Within HISS, a Bi-for-Sn substitution (Bi(Sn)) in CaGa2Sn in Pnma (1/8 substitution) (remark: doubtful) is found to have a density of states within about 0.4 eV of the Fermi level of 0.202 states/eV per atom. Within r²SCAN, Co4Pt5Ni (110) in P4/mmm (d_slab = 3.8 Å) is found to have a work function of 5.2 eV.